Task: estimate the DFT (PBE) result for N4O2Si2TiZr (#1) ((1+1) SL).
Answer: mean distance from Ti to its 5 nearest neighbours 2.068 Å